1. hexagonal Ta2WS6 in P63/mcm, no. 193: GGA-PBEsol shear modulus 31 GPa, Young's modulus 76 GPa
2. PdB in Cmcm, (100) surface: r2SCAN meta-GGA work function 5.04 eV
3. pyrochlore Tl2Rh2O7, (111) surface plane, slab: large: RPBE adsorption energy of OH by RPBE 0.91 eV, adsorption energy of OOH by RPBE 3.73 eV, adsorption energy of OH less that of OOH by RPBE -2.82 eV
4. La24V7O45(BO3) in Pm: HSE06 hybrid DFT calculated band gap 2.59 eV
5. Tc9Al8Ge10 in I4mm: GGA-PBEsol volume 14.1 Å³ per atom
6. orthorhombic IrPt4Cu9Ga2 in Cmmm, no. 65, (041) surface plane: r2SCAN meta-GGA (remark: on (041), C next to Ir, H to Cu and Ir) energy of CH4's fragments side by side in r2SCAN -0.32 eV
7. orthorhombic Ba2Sn2Bi in Cmmm, no. 65: r2SCAN+rVV10 shear modulus 17 GPa, Young's modulus 45 GPa
8. hexagonal ZnTaSi2N4 in P-6m2, no. 187: r2SCAN meta-GGA mean surface energy of the equilibrium shape 0.44 J/m², share of the equilibrium shape on its main form of face 84 %, elongation of the equilibrium shape 1
9. scheelite-type YVO4: r2SCAN meta-GGA density 4.78 g/cm³, cohesive energy 6.63 eV/atom [lab value: YVO4 (wakefieldite, I41/amd): density = 4.21 g/cm³ (synthetic)]
10. KMn7Pt24 in Pm-3m: r2SCAN meta-GGA shear modulus 78 GPa, Young's modulus 208 GPa
11. triclinic LaBi3O6 in P1, no. 1: r2SCAN meta-GGA formation energy -1.88 eV per atom
12. hexagonal PtIn in P63/mmc, no. 194, (11-20) surface plane: the study of adsorption in HSE06+D4 (starting from r2SCAN's structures) adsorption energy of H by HSE06+D4 -0.60 eV, adsorption energy of S by HSE06+D4 -0.81 eV, adsorption energy of H less that of S by HSE06+D4 0.21 eV
13. hexagonal V2PtC in P63/mmc, no. 194: r2SCAN meta-GGA shear modulus 128 GPa, Young's modulus 330 GPa
14. orthorhombic V2SiO4 in Pnma, no. 62: r2SCAN+U volume 11.1 Å³ per atom
15. HfNI in R-3m: r2SCAN meta-GGA formation energy -1.59 eV per atom
16. BaCr4S7 in P21/c: r2SCAN meta-GGA volume 19.2 Å³ per atom
17. hexagonal Y3CuSiSe7 in P63, no. 173: r2SCAN meta-GGA net magnetic moment 0.00 μB per atom
18. rhombohedral MgAl4As4S in R3m, no. 160: HSE06 hybrid DFT calculated least direct gap 2.59 eV, calculated band gap with spin-orbit coupling 1.85 eV
19. monoclinic LaNi2In2 in C2/m, no. 12, H_i center: r2SCAN meta-GGA (remark: in a cell of 10 atoms) binding energy of one added H atom 0.14 eV, volume that one added H atom takes up 3.1 Å³
20. rhombohedral Al8Si3C9 in R-3, no. 148: r2SCAN meta-GGA formation energy 0.01 eV per atom
21. triclinic Y5AlSi6O21 in P1, no. 1: PBE0 formation energy -3.26 eV per atom
22. triclinic W4(N2H)(N3)23 in P1, no. 1: HSE06+D3 calculated band gap with spin-orbit coupling 1.78 eV, density 2.49 g/cm³, energy above competing phases 773 meV/atom
23. hexagonal Mn5Ge3 in P63/mcm, no. 193, (0001) surface plane: r2SCAN meta-GGA work function 4.00 eV
24. AgPO3 in P21/c, (101) surface: r2SCAN meta-GGA surface energy 0.24 J/m²
25. CaCu6O8 in Fm-3m: r2SCAN meta-GGA formation energy -1.03 eV per atom
26. triclinic Bi5AlTiSi5O21 in P1, no. 1: B3LYP volume 13.7 Å³ per atom
27. triclinic Sr6Nb2O11 in P1, no. 1: HSE06 hybrid DFT calculated least direct gap 5.13 eV
28. wurtzite InN in P63mc, no. 186, Cu_i center: r2SCAN meta-GGA binding energy of one added Cu atom -2.63 eV, volume that one added Cu atom takes up 12.6 Å³, change of the cell's net moment with one Cu atom added 0.00 μB
29. tetragonal HfTiRh2 in I4/mmm, no. 139, (101) surface plane: r2SCAN meta-GGA surface energy 1.82 J/m²
30. monoclinic RbLiO2 in C2/m, no. 12: r2SCANh net magnetic moment 0.00 μB per atom
31. rhombohedral La6WO12 in R-3, no. 148, (0001) surface plane, slab: large: the study of adsorption in HSE06+D4 (starting from r2SCAN's structures) adsorption energy of OH by HSE06+D4 1.20 eV
32. tetragonal Cs2Ca6Au2PbSb3 in P4mm, no. 99: r2SCAN+rVV10 density 5.24 g/cm³, energy above competing phases 86 meV/atom, cohesive energy 3.30 eV/atom, states at Fermi level 0.28 per eV per atom